DFT results

| Crystal | Case | Theory | Shortest arsenic bond at the most stable domain-wall position [Å] | Bader atomic charge of As in the minimum-energy configuration at the domain wall [e] | Distance from As to its nearest bonded neighbour in the preferred domain [Å] | net Bader charge of As in the lower-energy domain [e] |
|---|---|---|---|---|---|---|
| As in place of N at the 180° domain wall on (11-20) in wurtzite AlN | the armchair inversion boundary, charge 0, one defect per 107 Å² of wall | r²SCAN+rVV10 | 2.23 | -2.31 | 2.23 | -2.31 |